Computed values

DFT-r2SCAN predicts that BaCdF$_{4}$ in P4/mmm has an average electron effective mass of 0.52 m₀.
GFN1-xTB (tight binding) gives Ag$_{3}$Cl$_{2}$Br in I4/mmm a C$_{13}$ of 40.38 GPa, a C$_{33}$ of 96.60 GPa, a C$_{44}$ of 0.57 GPa, a Poisson's ratio from the Hill-averaged bulk and shear moduli of 0.446, an aggregate compressional wave velocity V$_{P}$ of 3.418 km s⁻¹ and a transverse elastic wave velocity in the polycrystal of 1.066 km s⁻¹.
Tersoff (force field) gives hexagonal-diamond Ge in P6$_{3}$/mmc ((0001)-plane biaxial strain: +1.5%, cell clamped out of plane) a lowest zone-centre optic mode frequency (negative when imaginary) of 108.1 cm⁻¹.
DFT-PBE gives ScFePd in Imma a volume of 16.1 A^3/atom.
DFT-PBE predicts that NiAu in C2/m ((100)-plane biaxial strain: -3%, cell clamped out of plane) has a density of states within about 0.2 eV of the Fermi energy of 1.158 states/eV per atom, an electron spin polarization in an energy window around E$_{F}$ of -62.07 %, a highest spin moment of any atom of 0.435 Bohr magnetons, a strain energy of 37.38 meV atom⁻¹ and an average in-plane stress (tensile positive) of -15.33 GPa.
PBE+rVV10L gives TiIrBr$_{6}$ in C2 a net magnetic moment μ of 0.12 μ_B/atom.
Experimentally, TaO2 (tetragonal, P42/mnm) has a density of 10 g/cm³ (298 K). PBE+D3(BJ) predicts that TaO$_{2}$ in R3m has a crystal density of 9.479 g/cc, an avg. NN distance r$_{NN}$ of 2.082 angstrom, a lattice parameter a of 2.969 angstrom, a unit-cell parameter c of 14.66 angstrom and a ⟨d$_{NN}$⟩ (O site, 3-fold coordination) of 2.082 angstrom.
DFT-PBE predicts that Ti$_{3}$CrGaAl$_{11}$ in P4mm has a highest spin moment of any atom of 2.170 Bohr magnetons.
DFT-PBEsol gives Hf$_{2}$Zr$_{2}$C$_{3}$As in R$\bar{3}$m a ΔH$_{f}$ of -1.00 eV/atom.
DFT (LDA) gives ReW$_{2}$O$_{9}$ in P$\bar{3}$m1 (uniaxial [11$\bar{2}$0] strain of -3%) a mean transverse strain ε$_{trans}$ of 1.075 %.
DFT-PBEsol predicts that Ba3In2O6 in I4/mmm has a m$_{h}$* (harmonic average over directions) of 0.996 m₀.
DFT-PBE gives a free-standing 2D crystal of ordered W$_{0.5}$Mo$_{0.5}$O$_{3}$ (biaxial in-plane strain ε = -0.8%) (remark: doubtful) an electron affinity (EA) of 6.97 eV.